Relaxed structures from a DFT study of a Si vacancy near the interface of nitrided SiO2 on the polar faces of 4H-SiC

They can include metastable forms and reference structures, such as a clean host or a free molecule. Learned potentials proposed many of the starting structures, and made any amorphous part.

A periodic cell (C166H6N26O124Si243, charge +1, net moment 1 μB), relaxed in HSE06:
565
Lattice="10.6704 11.089 0 -11.524 11.089 0 -0.4669 -0.38 26.8402" pbc="T T T"
C -3.553 11.745 0.562
C 7.54 11.824 0.585
C 3.315 7.288 0.711
C 0.215 7.937 0.69
C -9.537 13.091 0.74
C 1.608 13.136 0.722
C -1.403 14.051 0.722
C 2.876 18.363 0.711
C -0.974 2.925 0.834
C -4.748 6.511 0.781
C 0.8 16.141 0.804
C -5.106 17.669 0.76
C 1.224 5.044 0.89
N -2.725 8.78 0.915
N -5.704 9.557 0.893
N 5.442 9.585 0.905
N -0.552 10.969 0.905
N -6.533 12.455 0.937
O 0.127 18.892 0.934
N -1.843 5.821 1.036
N -8.7 10.182 0.983
N 2.462 10.246 0.964
N 4.579 12.471 0.953
N -4.41 14.719 0.958
N 6.668 14.705 1.005
N -7.316 15.374 0.994
N 3.778 15.363 0.992
N -2.179 16.995 0.968
N 8.566 8.959 1.089
N 10.396 10.83 1.102
Si -6.066 7.844 1.301
Si 5.06 7.877 1.31
Si 2.005 8.547 1.349
Si -1.05 9.282 1.31
Si -4.005 9.989 1.294
Si 7.137 10.07 1.334
Si -1.802 12.218 1.298
Si -4.848 12.997 1.347
Si 2.956 5.513 1.45
Si -3.044 7.072 1.434
Si -6.984 10.738 1.385
Si 4.151 10.764 1.393
Si -10.017 11.33 1.422
Si 1.154 11.405 1.38
Si 9.254 12.216 1.383
Si 6.244 13.009 1.387
Si -7.776 13.664 1.382
Si 3.335 13.675 1.388
Si 0.334 14.426 1.383
Si -2.717 15.278 1.395
Si -5.654 15.888 1.447
Si 2.529 16.591 1.416
Si -0.48 17.402 1.41
Si -3.362 18.259 1.429
Si 1.58 19.575 1.418
Si 0.757 3.315 1.453
Si -2.323 4.137 1.465
Si -0.153 6.243 1.489
Si 5.419 15.868 1.468
C -1.819 20.766 1.729
C -6.111 7.779 3.214
C 4.998 7.785 3.215
C 1.992 8.501 3.242
C -0.973 9.245 3.218
C -3.977 10.032 3.204
C 7.109 10.062 3.243
C -1.846 12.239 3.197
C -4.816 12.961 3.234
C -1.456 20.406 3.167
C 0.742 3.339 3.316
C -2.273 4.102 3.327
C 2.885 5.57 3.312
C -0.119 6.294 3.336
C -3.121 7.064 3.301
C -6.965 10.742 3.264
C 4.135 10.743 3.273
C -9.958 11.476 3.287
C 1.145 11.474 3.259
C 9.23 12.257 3.273
C 6.27 12.962 3.274
C -7.818 13.687 3.271
C 3.277 13.687 3.274
C 0.309 14.438 3.258
C -2.684 15.205 3.264
C -5.662 15.933 3.305
C 5.422 15.926 3.326
C 2.446 16.658 3.287
C -0.533 17.414 3.276
C -3.536 18.167 3.284
C 1.572 19.598 3.28
Si -2.263 10.497 3.846
Si 0.284 1.619 3.916
Si 2.449 3.837 3.928
Si -0.554 4.569 3.942
Si -3.547 5.34 3.943
Si 4.585 6.075 3.916
Si 1.591 6.793 3.923
Si -1.409 7.545 3.92
Si -4.405 8.302 3.878
Si 6.699 8.318 3.878
Si -7.387 9.018 3.892
Si 3.708 9.014 3.88
Si 0.719 9.744 3.883
Si 8.8 10.536 3.904
Si -5.253 11.243 3.881
Si 5.83 11.251 3.916
Si -8.245 11.967 3.908
Si 2.851 11.966 3.905
Si -0.133 12.71 3.873
Si -3.118 13.466 3.869
Si 7.962 13.468 3.929
Si -6.1 14.192 3.898
Si 4.988 14.191 3.92
Si 2.015 14.927 3.905
Si -0.974 15.683 3.89
Si -3.96 16.438 3.912
Si 4.146 17.159 3.914
Si 1.164 17.885 3.922
Si -1.83 18.663 3.878
Si 0.274 20.843 3.878
C -2.265 10.493 5.75
C 0.291 1.62 5.8
C 2.444 3.844 5.808
C -0.554 4.579 5.818
C -3.547 5.336 5.819
C 4.579 6.074 5.799
C 1.585 6.799 5.809
C -1.413 7.547 5.802
C -4.409 8.292 5.78
C 6.692 8.296 5.78
C -7.389 9.017 5.789
C 3.707 9.013 5.783
C 0.723 9.744 5.777
C 8.821 10.501 5.795
C -5.253 11.241 5.78
C 5.836 11.242 5.808
C -8.24 11.972 5.797
C 2.855 11.971 5.794
C -0.134 12.711 5.765
C -3.115 13.458 5.765
C 7.972 13.457 5.813
C -6.095 14.195 5.785
C 4.995 14.194 5.803
C 2.011 14.933 5.789
C -0.978 15.679 5.777
C -3.966 16.428 5.792
C 4.144 17.162 5.799
C 1.158 17.886 5.804
C -1.833 18.654 5.771
C 0.28 20.833 5.773
Si 0.732 3.346 6.422
Si -2.271 4.098 6.423
Si 2.875 5.572 6.422
Si -0.131 6.314 6.419
Si -3.123 7.06 6.426
Si -6.108 7.793 6.425
Si 4.992 7.793 6.424
Si 2.004 8.522 6.428
Si -0.984 9.269 6.411
Si -3.973 10.011 6.404
Si 7.116 10.012 6.426
Si -6.959 10.742 6.419
Si 4.131 10.739 6.424
Si -9.951 11.468 6.403
Si 1.146 11.47 6.394
Si -1.84 12.213 6.381
Si 9.253 12.217 6.418
Si -4.819 12.963 6.408
Si 6.268 12.963 6.436
Si -7.799 13.699 6.415
Si 3.29 13.699 6.412
Si 0.3 14.439 6.395
Si -2.691 15.189 6.391
Si -5.671 15.924 6.418
Si 5.417 15.924 6.429
Si 2.443 16.658 6.416
Si -0.559 17.41 6.399
Si -3.544 18.154 6.409
Si 1.572 19.612 6.421
Si -1.418 20.364 6.422
C -1.412 1.116 8.29
C 0.735 3.347 8.301
C -2.274 4.1 8.291
C -5.255 4.83 8.314
C 2.877 5.571 8.299
C -0.135 6.318 8.293
C -3.12 7.054 8.316
C -6.109 7.785 8.313
C 4.989 7.786 8.314
C -9.097 8.521 8.319
C 2.002 8.519 8.324
C -0.983 9.27 8.303
C -3.975 10.005 8.297
C 7.118 10.004 8.315
C -6.96 10.737 8.313
C 4.131 10.735 8.317
C -9.944 11.46 8.282
C 1.149 11.463 8.273
C -1.84 12.204 8.261
C -4.82 12.963 8.299
C 6.272 12.962 8.319
C -7.792 13.702 8.292
C 3.299 13.702 8.288
C 0.302 14.437 8.278
C -2.699 15.189 8.266
C -5.677 15.92 8.307
C 2.447 16.658 8.292
C -0.567 17.409 8.277
C -3.544 18.144 8.305
C -1.411 20.359 8.312
Si -1.007 2.849 8.875
Si -3.971 3.603 8.942
Si 1.164 5.106 8.896
Si -1.831 5.815 8.937
Si -4.829 6.554 8.946
Si 6.271 6.555 8.942
Si -2.69 8.782 8.936
Si 8.407 8.78 8.942
Si -5.68 9.503 8.944
Si -11.644 10.992 8.941
Si -0.55 10.994 8.926
Si -3.541 11.728 8.926
Si 7.554 11.728 8.942
Si -6.527 12.465 8.937
Si 4.562 12.464 8.941
Si -9.49 13.175 8.889
Si 1.601 13.177 8.878
Si -1.437 13.937 8.854
Si -4.394 14.692 8.929
Si -7.38 15.425 8.95
Si 3.712 15.423 8.947
Si 0.73 16.195 8.879
Si -2.26 16.903 8.924
Si -0.14 19.119 8.949
Si -7.814 7.287 8.952
Si 3.285 7.287 8.96
Si 0.288 8.031 8.951
Si 5.413 9.502 8.953
Si -8.67 10.244 8.953
Si 2.422 10.244 8.953
C -1.012 2.843 10.72
C 1.614 13.163 10.737
C -1.444 13.932 10.703
C 0.734 16.205 10.74
C -3.962 3.604 10.833
C 1.169 5.116 10.757
C -1.826 5.808 10.836
C -4.826 6.55 10.839
C -2.687 8.786 10.827
C 8.411 8.784 10.834
C -5.687 9.489 10.843
C -11.635 10.997 10.845
C -0.541 11 10.83
C -3.54 11.73 10.823
C 7.558 11.729 10.835
C -6.532 12.463 10.832
C 4.56 12.461 10.833
C -9.477 13.161 10.75
C -4.387 14.694 10.826
C -2.256 16.896 10.827
C -5.251 17.64 10.839
C -7.821 7.276 10.858
C 3.278 7.276 10.868
C 0.276 8.024 10.857
C 5.409 9.489 10.851
C -8.676 10.235 10.863
C 2.417 10.235 10.862
C -7.377 15.424 10.86
C 3.717 15.422 10.853
C -0.151 19.112 10.857
Si 0.733 3.342 11.145
Si 0.3 14.431 11.13
Si -1.391 1.151 11.438
Si -2.233 4.071 11.438
Si -3.11 7.054 11.431
Si -3.982 10.007 11.446
Si -1.82 12.241 11.425
Si -4.826 12.97 11.436
Si 6.268 12.968 11.439
Si -2.661 15.16 11.432
Si -3.537 18.142 11.435
Si -5.237 4.827 11.478
Si 2.848 5.547 11.501
Si -0.121 6.283 11.489
Si -6.115 7.756 11.49
Si 4.983 7.756 11.498
Si -9.115 8.501 11.479
Si 1.98 8.502 11.485
Si -0.984 9.288 11.466
Si 7.115 10.006 11.453
Si -6.959 10.733 11.457
Si 4.134 10.732 11.458
Si -9.935 11.49 11.504
Si 1.157 11.491 11.493
Si -7.819 13.696 11.465
Si 3.271 13.694 11.455
Si -5.66 15.917 11.48
Si 2.414 16.634 11.481
Si -0.552 17.371 11.481
Si -1.41 20.374 11.476
C 0.737 3.333 12.869
C 0.303 14.423 12.854
C -1.372 1.176 13.335
C -3.102 7.062 13.293
C -3.992 10.015 13.331
C 7.107 10.014 13.338
C -6.963 10.718 13.348
C 4.131 10.715 13.347
C -1.8 12.266 13.323
C -4.841 12.98 13.308
C 6.252 12.977 13.306
C -3.529 18.15 13.301
C -2.195 4.054 13.352
C -5.196 4.832 13.394
C -0.127 6.256 13.442
C -6.133 7.722 13.413
C 4.967 7.725 13.423
C -9.132 8.489 13.364
C 1.963 8.49 13.37
C -0.991 9.316 13.373
C -7.835 13.708 13.377
C 3.255 13.703 13.362
C -2.622 15.145 13.355
C -5.618 15.924 13.398
C 2.395 16.592 13.417
C -0.56 17.345 13.436
C -1.418 20.402 13.389
C 2.833 5.506 13.451
C -9.934 11.509 13.495
C 1.158 11.51 13.479
Si 0.356 1.845 13.891
Si -2.695 2.362 13.919
Si 2.21 3.739 13.89
Si -0.374 4.386 13.893
Si -3.435 5.334 13.915
Si -1.423 7.586 13.945
Si -7.414 8.988 13.919
Si 3.679 8.988 13.927
Si -2.298 10.559 13.929
Si 8.799 10.56 13.942
Si -5.271 11.256 13.937
Si 5.823 11.253 13.937
Si -0.071 12.933 13.876
Si -3.117 13.45 13.919
Si 1.78 14.826 13.87
Si -0.799 15.473 13.886
Si -3.863 16.424 13.923
Si -4.4 8.269 13.961
Si 6.697 8.271 13.968
Si -8.189 11.983 14.006
Si 2.9 11.98 13.994
Si -6.1 14.222 13.998
Si 4.987 14.215 13.983
Si -1.854 18.671 13.958
Si -6.55 5.959 14.056
Si 4.564 5.966 14.082
Si 1.567 6.74 14.085
Si -10.384 9.745 14.061
Si 0.708 9.75 14.054
Si 1.139 17.824 14.059
C 0.73 3.302 15.181
C 0.309 14.386 15.166
H -4.385 8.268 15.441
H 6.716 8.27 15.449
O -3.136 5.454 15.526
O -7.613 8.951 15.543
O 3.475 8.953 15.549
O -3.587 16.548 15.546
O -2.718 2.194 15.558
O -2.546 10.74 15.564
O 8.545 10.742 15.577
O -7.877 12.07 15.63
O 3.201 12.053 15.619
O -3.132 13.279 15.56
O 4.623 5.687 15.736
N -1.596 7.776 15.657
N -5.223 11.505 15.682
N 5.866 11.498 15.681
N 4.931 14.179 15.745
O 4.113 16.746 15.699
N -2.037 18.851 15.682
N 0.716 9.439 15.8
N -6.132 14.201 15.768
N 1.214 17.885 15.837
N 0.302 20.502 15.807
N 1.636 6.814 15.866
Si -3.6 11.841 16.175
Si 7.486 11.848 16.177
H 0.71 3.273 16.269
Si -8.967 8.437 16.264
Si 2.112 8.465 16.278
Si 4.617 12.544 16.282
Si -6.46 12.56 16.293
H 0.296 14.353 16.253
Si -2.101 6.318 16.416
Si -2.517 17.376 16.428
O -1.135 16.503 16.637
O -0.728 5.45 16.687
Si -0.63 8.775 16.681
Si 4.582 15.562 16.73
Si -1.042 19.844 16.692
Si -6.459 15.585 16.773
Si 0.193 17.332 17.128
Si 0.611 6.27 17.172
O -4.949 5.126 17.692
O -2.864 6.753 17.742
O 0.023 7.693 17.715
O -0.407 18.734 17.712
O -8.528 8.418 17.797
O 2.54 8.518 17.811
O -1.351 9.682 17.812
O -3.603 11.936 17.758
O 7.485 11.959 17.758
O -5.346 16.218 17.82
O -3.186 17.71 17.841
O -1.72 20.769 17.829
O -6.612 12.601 17.913
O 4.466 12.582 17.9
O -7.563 15.023 17.869
O 3.512 15.001 17.862
Si -4.207 6.303 18.5
O 1.158 5.663 18.598
O 0.73 16.707 18.554
Si -4.549 17.375 18.618
O -5.156 7.608 18.653
O 0.283 0.657 18.849
O 6.094 7.632 18.751
O -0.078 11.678 18.794
Si -7.51 13.668 18.768
Si 3.587 13.651 18.77
O -8.993 13.068 18.981
O 2.103 13.067 19.023
Si -1.06 10.448 19.196
Si -3.885 11.412 19.244
Si -1.501 21.553 19.215
Si -8.63 8.849 19.329
O -5.02 10.255 19.285
O 6.038 10.32 19.297
Si 7.206 11.456 19.251
Si 2.484 8.851 19.369
O -9.034 10.408 19.371
O 2.145 10.424 19.523
Si -9.795 11.823 19.578
Si 1.314 11.811 19.613
Si -5.56 8.771 19.697
Si 5.57 8.819 19.722
O 8.571 10.798 19.756
O -2.479 10.868 19.78
O -3.642 5.779 19.914
O 3.986 8.689 19.927
O -7.149 8.761 19.947
Si 0.692 6.368 20.022
Si 0.373 17.405 19.993
O -0.945 6.215 20.126
O 1.457 7.818 20.091
O -4.154 12.736 20.133
O 7.022 12.789 20.138
O -3.961 16.924 20.1
O 1.006 18.906 20.062
O 4.232 13.825 20.238
O -6.895 13.867 20.246
O -1.253 17.165 20.333
O -0.369 9.775 20.539
O -0.813 20.897 20.569
Si -2.278 5.498 20.736
O -2.135 3.871 20.83
Si -2.607 16.425 20.811
O -2.555 14.813 20.854
O -4.901 8.351 21.103
O 6.213 8.481 21.159
O -10.089 11.933 21.181
O 0.902 11.959 21.191
O 1.089 16.662 21.248
Si -3.133 2.691 21.321
Si -3.616 13.655 21.345
O 1.193 5.64 21.388
Si 4.772 13.634 21.742
Si 0.186 10.63 21.823
Si -10.89 10.666 21.833
Si -6.386 13.663 21.759
O -4.943 14.412 21.904
O 6.165 14.441 21.886
O -3.543 10.323 22.112
O -2.536 6.083 22.213
O 7.665 10.43 22.156
O -6.072 12.126 22.173
O 5.102 12.096 22.168
O -2.406 1.844 22.498
Si -4.543 9.112 22.46
Si 6.665 9.234 22.483
O -2.893 12.794 22.506
O -2.814 16.766 22.523
O -0.548 0.057 22.799
O -9.867 9.863 22.799
O 1.275 9.895 22.773
O -1.038 10.997 22.789
O 3.669 14.11 22.806
O -7.492 14.183 22.797
Si 1.088 16.774 22.849
Si 1.291 5.739 22.992
Si -2.595 11.268 22.997
Si 8.572 11.439 23.027
O -5.854 9.725 23.169
O 7.493 8.117 23.296
O -3.813 8.091 23.429
O 5.437 9.785 23.353
O -0.414 17.046 23.411
O 1.855 4.33 23.517
Si -3.367 6.555 23.491
O 2.334 6.878 23.459
Si -6.281 11.237 23.508
O 1.527 15.376 23.464
O 1.96 17.967 23.453
Si 4.907 11.298 23.565
Si -3.858 17.679 23.577
O -4.688 5.643 23.705
O -5.167 16.794 23.698
O -0.088 6.07 23.752
O 3.336 11.247 23.826
O -7.844 11.279 23.814
Si -1.767 16.52 23.993
Si 3.183 3.62 24.056
Si -9.089 10.328 24.147
Si 2.06 10.325 24.128
Si 2.844 14.669 24.055
O -2.971 10.914 24.55
O 8.177 11.112 24.579
O -6.507 7.267 24.737
O 4.569 7.3 24.668
O -2.74 17.555 24.745
O 4.188 4.646 24.818
O -2.443 6.525 24.794
Si -8.096 7.5 24.813
Si 2.97 7.497 24.795
O -5.44 11.775 24.799
O 5.707 11.965 24.82
O -1.764 15.182 24.809
O 3.794 15.725 24.817
Si -5.781 5.821 24.868
Si 5.242 5.85 24.876
O -8.524 9.032 24.901
O 2.566 9.027 24.913
Si -0.964 6.03 25.113
O -10.026 11.192 25.129
O 1.136 11.176 25.125
O -8.894 13.595 25.087
O 2.235 13.58 25.076
O -0.066 2.138 25.235
O -0.463 13.115 25.214
O -3.309 13.238 25.326
O -2.826 2.367 25.375
O -1.115 4.457 25.501
Si -3.979 11.758 25.519
Si 7.172 11.964 25.55
Si 1.406 1.618 25.704
Si 1.032 12.68 25.698
Si -1.843 13.801 25.704
Si -1.364 2.9 25.86
O 2.561 6.697 26.148
O -0.288 7.127 26.137
O 2.051 17.828 26.15
O -4.962 5.849 26.247
O -5.388 17.013 26.207
H 0.358 15.796 26.548
H 0.794 4.671 26.641
